DFT results

Within WC, CdI2-type palladium ditelluride (-1% biaxial strain parallel to (0001)) is found to have an average DOS within approximately ±0.2 eV of the Fermi level of 0.480 states/eV per atom.
Within DFT (PBE), TiPdGe (P-62m) (remark: doubtful) is found to have an average DOS within approximately ±0.2 eV of the Fermi level of 0.497 states/eV per atom.
Within PW91, TiVSi2 (Immm) is found to have an average DOS within approximately ±0.2 eV of the Fermi level of 0.636 states/eV per atom and a ⟨v_F⟩ of 4.121 10⁵ m/s.
Within DFT (PBEsol), TaVSe5 (I4mm) (at 4 GPa) is found to have an average DOS within approximately ±0.2 eV of the Fermi level of 0.610 states/eV per atom.
Pt6GeSi2 (P31m) (+1.5% biaxial strain parallel to (0001)) was studied in r2SCAN+rVV10, where its average DOS within approximately ±0.2 eV of the Fermi level equals 0.165 states/eV per atom, its elastic strain energy equals 3.677 meV/atom and its average of the two in-plane principal stresses (tension taken as positive) equals 2.590 GPa.
Within DFT (LDA), La3Ni2B2N3 (I4/mmm) is found to have an average DOS within approximately ±0.2 eV of the Fermi level of 0.373 states/eV per atom.
Sr2Ti2Sb2OF2 (I4/mmm) was studied in LAK, where its average DOS within approximately ±0.2 eV of the Fermi level equals 0.411 states/eV per atom.
An atomically thin sheet of Hf2ZrTaSe8 (+1% in-plane uniaxial strain perpendicular to the shortest lattice vector) was studied in WC, where its average DOS within approximately ±0.2 eV of the Fermi level equals 0.312 states/eV per atom.
Within rev-vdW-DF2, HfCo2Si (P4/mmm) (uniaxial strain ∥ [110]: -0.5%) is found to have an average DOS within approximately ±0.2 eV of the Fermi level of 0.668 states/eV per atom.
Within WC, niobium phosphide (P-6m2) (+1% biaxial strain parallel to (0001)) is found to have an average DOS within approximately ±0.2 eV of the Fermi level of 0.284 states/eV per atom and a ⟨v_F⟩ of 3.179 10⁵ m/s.
Within PBE+D3(BJ), WVS2Se2 (P3m1) is found to have an average DOS within approximately ±0.2 eV of the Fermi level of 0.292 states/eV per atom, a spin polarization near E_F of -36.60 % and a maximum local spin moment of 0.733 μ_B.
Within DFT (PBE), dimolybdenum nitride (R-3m) (-0.75% biaxial strain parallel to (0001)) is found to have an average DOS within approximately ±0.2 eV of the Fermi level of 0.572 states/eV per atom, a ⟨v_F⟩ of 3.992 10⁵ m/s, an elastic strain energy of 2.238 meV/atom and an average of the two in-plane principal stresses (tension taken as positive) of -3.940 GPa.
9R lithium (R-3m) (+2% [0001] uniaxial strain, lateral dimensions fixed) was studied in DFT (r2SCAN), where its average DOS within approximately ±0.2 eV of the Fermi level equals 0.460 states/eV per atom, its ⟨v_F⟩ equals 8.415 10⁵ m/s, its elastic strain energy equals -0.663 meV/atom and its uniaxial stress σ (positive in tension) equals 0.320 GPa.
Within DFT (PBE), CuSnF6 (R-3) (uniaxial strain ∥ [0001]: -2%) is found to have an average DOS within approximately ±0.2 eV of the Fermi level of 0.505 states/eV per atom, a spin polarization near E_F of -100 % and a maximum local spin moment of 0.757 μ_B.
Within DFT (PBE), InAlNAs (R3m) (on the lattice of InGaNAs) is found to have an average DOS within approximately ±0.2 eV of the Fermi level of 0.307 states/eV per atom.
Within DFT (r2SCAN), TaVN2 (Amm2) (+1.6% biaxial strain in the (001) plane, other dimensions held) (remark: doubtful) is found to have an average DOS within approximately ±0.2 eV of the Fermi level of 0.074 states/eV per atom.
W2CoCu (P4/mmm) was studied in AM05, where its average DOS within approximately ±0.2 eV of the Fermi level equals 0.948 states/eV per atom and its ⟨v_F⟩ equals 3.839 10⁵ m/s.
InPt2 (Fd-3m) was studied in DFT (PBE), where its average DOS within approximately ±0.2 eV of the Fermi level equals 0.788 states/eV per atom, its G_H equals 29.50 GPa, its Young's modulus E in the Hill approximation equals 83.01 GPa, its elastic constant C11 equals 166.7 GPa, its elastic constant C12 equals 139.8 GPa and its elastic constant C44 equals 49.52 GPa.
Ru2NiSi6 (I4/mmm) (keeping the Co2NiSi6 lattice) was studied in DFT (PBEsol), where its average DOS within approximately ±0.2 eV of the Fermi level equals 0.403 states/eV per atom.
B2AsN (R3m) was studied in DFT (r2SCAN), where its average DOS within approximately ±0.2 eV of the Fermi level equals 0.037 states/eV per atom.
When Al (fcc, Fm-3m) is measured, the shear modulus is 26.1 GPa (polycrystal) and the Young's modulus is 70 GPa. Within DFT (PBEsol), hexagonal close-packed aluminum is found to have an average DOS within approximately ±0.2 eV of the Fermi level of 0.425 states/eV per atom, a ⟨v_F⟩ of 14.64 10⁵ m/s, a G_H of 22.50 GPa, a Young's modulus E in the Hill approximation of 61.66 GPa, an elastic constant C11 of 121.1 GPa and an elastic constant C12 of 61.10 GPa.
Within DFT (PBEsol), dititanium nitride (I41/amd) (keeping the Mo2N lattice) is found to have an average DOS within approximately ±0.2 eV of the Fermi level of 0.597 states/eV per atom.
Within revPBE, Ag2B3 (P63/mmc) (remark: doubtful) is found to have an average DOS within approximately ±0.2 eV of the Fermi level of 0.345 states/eV per atom.
BeCu3O4 (Cm) was studied in DFT (LDA), where its average DOS within approximately ±0.2 eV of the Fermi level equals 0.951 states/eV per atom and its maximum local spin moment equals 0.000 μ_B.
Within DFT (PBE), Cu2In2SnSb (P-4m2) (+4.5% biaxial strain parallel to (001)) is found to have an average DOS within approximately ±0.2 eV of the Fermi level of 0.359 states/eV per atom.
ScRuP (P-62m) was studied in DFT (LDA), where its average DOS within approximately ±0.2 eV of the Fermi level equals 0.334 states/eV per atom.
Within DFT (PBEsol), TiTa3Ru4 (Cmmm) is found to have an average DOS within approximately ±0.2 eV of the Fermi level of 0.939 states/eV per atom.
FeB-type titanium monosilicide (uniaxial strain ∥ [100]: -3%) was studied in DFT (PBE), where its average DOS within approximately ±0.2 eV of the Fermi level equals 0.282 states/eV per atom, its elastic strain energy equals 7.201 meV/atom and its uniaxial stress σ (positive in tension) equals -5.255 GPa.
CuCo2GaO4 (C2/m) was studied in DFT (LDA), where its average DOS within approximately ±0.2 eV of the Fermi level equals 0.308 states/eV per atom.
Y2AgGa (P4/mmm) was studied in WC, where its average DOS within approximately ±0.2 eV of the Fermi level equals 0.657 states/eV per atom and its ⟨v_F⟩ equals 3.479 10⁵ m/s.
RuCoPtNi (Pmmm) was studied in revPBE, where its average DOS within approximately ±0.2 eV of the Fermi level equals 1.526 states/eV per atom, its ⟨v_F⟩ equals 2.791 10⁵ m/s, its spin polarization near E_F equals -5.97 % and its maximum local spin moment equals 1.478 μ_B.
ScCd2SbO6 (Fm-3m) was studied in DFT (PBEsol) (remark: doubtful), where its average DOS within approximately ±0.2 eV of the Fermi level equals 0.035 states/eV per atom.